Calculated properties

| compound | space group | system | method | remark | surface energy per unit area [J/m²] |
|---|---|---|---|---|---|
| monoclinic Pt-Pd-Ag compound PtPd3Ag2(100) surface | P21/m | 7.9 Å film | r2SCAN+SOC | doubtful: it includes the strain energy of another functional's geometry | 1.60 |
| Sb3Te2 | R-3m | (10-11) surface, 10.9 Å film | r²SCAN | - | 0.26 |
| trigonal hafnium nitride Hf2N(11-20) surface | P-3m1 | 14.4 Å film | PBEsol | - | 2.41 |
| monoclinic niobium selenide Nb2Se(100) surface | C2/m | 20.8 Å film | PBEsol | - | 1.08 |
| tetragonal LaNbPO(100) surface | P4/nmm | 6.0 Å film | r²SCAN | - | 1.58 |
| trigonal Nb-W-Mo compound Nb4W3Mo2(10-10) surface | P-3m1 | 3.9 Å film | PBEsol | - | 3.24 |
| orthorhombic titanium iridium germanide TiIrGe(010) surface | Pnma | 5.9 Å film | HSE06 | doubtful: it includes the strain energy of another functional's geometry | 2.06 |
| tetragonal Mg-Ag compound Mg4Ag3(100) surface | I4/mmm | 5.0 Å film | MACE-MPA-0 (machine-learned potential) | - | 0.91 |
| tetragonal strontium iron rhodium arsenide SrFeRhAs2(100) surface | I-4m2 | 4.0 Å film | r²SCAN | - | 0.84 |
| tetragonal Ca-Rh-Bi compound CaRhBi2(100) surface | P4/nmm | 6.8 Å film | r²SCAN | - | 0.69 |
| tetragonal V-Pd compound V2Pd3(110) surface | I4/mmm | 3.8 Å film | PBEsol | - | 2.34 |
| tetragonal zirconium gold germanide Zr4AuGe(101) surface | P4/mcc | 6.3 Å film | PBEsol | - | 1.84 |
| hexagonal Sr-Hg compound SrHg3(0001) surface | P63/mmc | 10.2 Å film | r²SCAN | - | 0.51 |
| Zr2TiN | Immm | (100) surface, 6.6 Å film | r²SCAN | - | 2.37 |
| tetragonal W-Cu-Al compound WCu4Al3(110) surface | P4/mmm | 3.9 Å film | r²SCAN | - | 1.41 |
| YHOSe | P21/m | (100) surface, 20.6 Å film | mBEEF | doubtful: it includes the strain energy of another functional's geometry | 0.46 |
| tetragonal cadmium telluride CdTe(001) surface | P42/mnm | 11.5 Å film | r²SCAN | - | 0.27 |
| tetragonal tantalum molybdenum silicide Ta2MoSi2(100) surface | P4/mbm | 13.1 Å film | MACE-MPA-0 (machine-learned potential) | - | 2.54 |
| cubic Ti-V-Ru compound TiV2Ru(110) surface | F-43m | 6.4 Å film | r²SCAN | - | 2.69 |
| monoclinic Bi3AsTe3(010) surface | P21/m | 8.6 Å film | HSE06 | doubtful: it includes the strain energy of another functional's geometry | 0.20 |
| tetragonal Sc-Pd-Cu compound Sc2PdCu2(100) surface | I4/mmm | 9.9 Å film | r2SCAN+SOC | doubtful: it includes the strain energy of another functional's geometry | 1.80 |
| LaZnAl | Pnma | (010) surface, 9.3 Å film | HSE06 | doubtful: it includes the strain energy of another functional's geometry | 1.17 |
| monoclinic Ni-Ag-Zn compound NiAgZn4(100) surface | C2/m | 4.3 Å film | PET-OMat-S (machine-learned potential) | - | 0.90 |
| tetragonal rubidium chromium chloride Rb2CrCl4(100) surface | I4/mmm | 9.9 Å film | SevenNet-0 (machine-learned potential) | - | 0.16 |